NdHg (100)/ScAlN2 (010) [wurtzite (10-10)] interface by r²SCAN+rVV10 → minimum interfacial distance 2.62 Å, potential step due to the interface dipole 1.51 eV
amorphous Sc2Ti2O7 in contact with gallium nitride by r²SCAN with hybrid band edges (remark: a learned potential made the glass; this method failed a lab check: barrier for electrons) → electron barrier height 0.964 eV